LuSc3Ga2Al2O12 (#146) was studied in GGA-PBE (remark: doubtful), where its mean interatomic distance between lutetium and its 6 nearest neighbouring atoms equals 2.240 angstrom.